Calculated properties

LAK on r2SCAN geometries gives an O atom (bonded to 2 Ga and 1 Zn; 2.53 Å from the defect) at interstitial H (charge +1; as a hydroxyl; nearest metals Zn at 2.3 Å, Ga at 2.3 Å, Zn at 2.4 Å, Ga at 2.6 Å and Ga at 2.6 Å) in amorphous gallium-zinc oxide (1:1 Ga:Zn) (remark: such values missed their lab check; a learned potential made the glass) a C_Q (e²qQ/h) of ¹⁷O of 5.52 MHz.

TASK predicts that H-containing P_Si complex near the SiO$_{2}$/Si(001) interface (model no. 3) (at a depth of 3.4 Å in the Si from interface 1) (remark: one site in one model; a metastable level in HSE06; the same calculation in HSE06 missed its lab check) has a (+2/+1) charge transition level above the Si VBM of 0.10 eV.

DD-PBE0 on HSE06 geometries gives B$_{Ga}$–Mg$_{Ga}$ in α-gallium mononitride (charge 0, spin 1/2, about C1 symmetry, nucleus: Mg with 4 N at 2.03 to 2.13 Å, part of the defect, 3.81 Å from the atom with the most spin) an e²qQ/h for ²⁵Mg of 4.72 MHz and a net spin within the atom's Voronoi cell of 0.000 electrons.

ωB97M-V/SMD//B3LYP-D4 with 12 explicit outer waters plus a DLPNO-CCSD(T) correction found without them gives the aqueous equilibrium [Ag(CH2N5)(H2O)] ⇌ [Ag(CH2N5)(OH)]⁻ + H⁺ (ligand, in any protonation state: 5-aminotetrazolate) (remark: the same calculation in ωB97M-V/SMD missed its lab check; the method's mean absolute error on like measurements is 1.9 log units) a −log₁₀ K$_{a}$ (T = 25 °C) of 9.4.